DFT (PBEsol) run on orthorhombic HfTi2SiO8 in Cmm2, #35, pressure: 4.5 GPa finished: computed smallest direct gap = 1.716 eV
DFT (r2SCAN) run on Mg3Pd4Al2 in P-3m1 finished: lattice constant a = 4.370 Å, lattice constant c = 8.376 Å, density = 6.623 g/cm³, mean distance to the nearest neighbour = 2.661 Å